Crystal; System; Method; Remark; Maximum possible log10 k∞ at 200 °C, k∞ in s⁻¹; Maximum possible log10 k∞ at 300 °C, k∞ in s⁻¹; Maximum possible log10 k∞ at 400 °C, k∞ in s⁻¹
gas-phase reaction TaMeCl4 → TaMeCl3 + Cl; -; a collision-limit estimate on ωB97M-V//PBE0-D3(BJ); not checked against measurements; -22.7; -15.6; -10.7
gas-phase reaction W(CO)5(N2) → W(CO)5 + N2; -; a collision-limit estimate on r2SCAN-D4//PBE0-D3(BJ); not checked against measurements; 5.6; 7.7; 9.1
gas-phase reaction Al(iPrCp)3 → Al(iPrCp)2 + iPrCp; -; a collision-limit estimate on r2SCAN-D4//PBE0-D3(BJ); not checked against measurements; -6.4; -1.5; 2.0
the gas-phase reaction YCp3(NH2Me) → YCp3 + MeNH2; -; a collision-limit estimate on PBE0-D3(BJ); not checked against measurements; 9.1; 10.6; 11.6
the gas-phase reaction YCl → Y + Cl; -; a collision-limit estimate on ωB97M(2)//PBE0-D3(BJ); not checked against measurements; -41.4; -31.5; -24.6
the gas-phase reaction [Cu(OEt)]2 → 2 Cu(OEt); -; a collision-limit estimate on ωB97M-V//PBE0-D3(BJ); "not checked against measurements; unsure, as CCSD(T) disagrees"; -4.4; -0.2; 2.7
gas-phase reaction AlMe(OMe)2 → Al(OMe)2 + Me; -; a collision-limit estimate on ωB97M-V//PBE0-D3(BJ); not checked against measurements; -22.5; -15.4; -10.5
the gas-phase reaction PtF3 → PtF2 + F; -; a collision-limit estimate on r2SCAN-D4//PBE0-D3(BJ); "not checked against measurements; spin-orbit coupling is treated only roughly"; -10.7; -6.1; -2.9
gas-phase reaction [La(OH)3]2 → 2 La(OH)3; -; a collision-limit estimate on PBE0-D3(BJ); not checked against measurements; -4.4; -0.3; 2.6
the gas-phase reaction TiH(NMe2)3 → Ti(NMe2)3 + H; -; a collision-limit estimate on PBE0-D3(BJ); not checked against measurements; -13.2; -8.0; -4.3
gas-phase reaction [SrMe2]2 → 2 SrMe2; -; a collision-limit estimate on PBE0-D3(BJ); not checked against measurements; -5.3; -1.2; 1.7
gas-phase reaction SiH3(NC4H8) → SiH3 + NC4H8; NC4H8: pyrrolidino; a collision-limit estimate on r2SCAN-D4//PBE0-D3(BJ); not checked against measurements; -18.0; -11.5; -7.0
gas-phase reaction AlMe2I → AlMeI + Me; -; a collision-limit estimate on r2SCAN-D4//PBE0-D3(BJ); not checked against measurements; -16.6; -10.6; -6.3
gas-phase reaction InH3(NH3) → InH3 + NH3; -; a collision-limit estimate on r2SCAN-D4//PBE0-D3(BJ); not checked against measurements; 7.9; 9.3; 10.3
gas-phase reaction AlMe2(NEtMe) → AlMe2 + NEtMe; -; a collision-limit estimate on r2SCAN-D4//PBE0-D3(BJ); not checked against measurements; -20.7; -13.7; -8.8
gas-phase reaction Co(acac)(C4H6) → Co(C4H6) + acac; C4H6: butadiene, acac: acetylacetonato; a collision-limit estimate on ωB97M-V//PBE0-D3(BJ); "not checked against measurements; spin-contaminated; a ground state's spin is unsure"; -27.0; -18.7; -12.9
gas-phase reaction Cr(CO)5(PF3) → Cr(CO)5 + PF3; -; a collision-limit estimate on ωB97M(2)//PBE0-D3(BJ); not checked against measurements; -2.3; 1.3; 3.8
gas-phase reaction Al(CH2SiMe3)Cl2 → AlCl2 + CH2SiMe3; -; a collision-limit estimate on ωB97M-V//PBE0-D3(BJ); not checked against measurements; -20.6; -13.5; -8.5
gas-phase reaction BiCl2(OiPr) → BiCl2 + OiPr; -; a collision-limit estimate on PBE0-D3(BJ); not checked against measurements; -7.9; -3.1; 0.3
gas-phase reaction Ru(acac)2(cod) → Ru(acac)2 + cod; acac: acetylacetonato, cod: 1,5-cyclooctadiene; a collision-limit estimate on r2SCAN-D4//PBE0-D3(BJ); not checked against measurements; -3.9; 0.6; 3.7
the gas-phase reaction LaCp2(tBu) → LaCp2 + tBu; -; a collision-limit estimate on ωB97M-V//PBE0-D3(BJ); not checked against measurements; -6.5; -1.9; 1.3
the gas-phase reaction ZnMe(O2CH) → ZnMe + O2CH; -; a collision-limit estimate on ωB97M-V//PBE0-D3(BJ); not checked against measurements; -31.6; -22.9; -16.7
the gas-phase reaction CoH(CO)4 → CoH(CO)3 + CO; -; a collision-limit estimate on PBE0-D3(BJ); not checked against measurements; 1.9; 4.7; 6.8
gas-phase reaction CH3F → CH3 + F; -; a collision-limit estimate on ωB97M(2)//PBE0-D3(BJ); not checked against measurements; -33.7; -24.8; -18.5